With r²SCAN+rVV10, we obtain for the band of the rock of PH2 bonded to Si (one mode per cell) at the reacting site after the step PH3(g) → PH2* + H* (at two neighbouring top atoms (bare Si and bare Si)) on Si(111) slab with H atoms on the remaining surface sites (1.2 nm² cell) (remark: not checked against measurements; this method's intensities are noisy on Si and Ge, and weak ones by twofold or more; the product may have lower forms) an infrared intensity (per cell, field normal to the surface) of 0.0 km/mol.